chalcopyrite MgSiAs$_{2}$ by ensemble Monte Carlo (on r²SCAN's valleys corrected by HSE06) → field at which electrons reach 90% of their maximum velocity 31 kV/cm, electron mobility along the field by Monte Carlo 560 cm²/(V s), mean energy of electrons at 100 kV/cm 0.349 eV, mean velocity of electrons over their first 50 nm at 100 kV/cm 1.65 10⁷ cm/s, drift velocity of electrons at 100 kV/cm 0.92 10⁷ cm/s